Computed values

r²SCAN gives PbPtS (space group P2_13, No. 198) a net spin moment of 0.00 Bohr magnetons per atom.
r²SCAN+rVV10 gives ThCl2 (space group P63/mmc) a net spin moment of 0.00 Bohr magnetons per atom.